| crystal | space group | system | theory | calculated minimum direct energy gap [eV] |
|---|---|---|---|---|
| TiGeO4 | Cmmm | (010) surface, 6.4 Å film | PBEsol | 1.819 |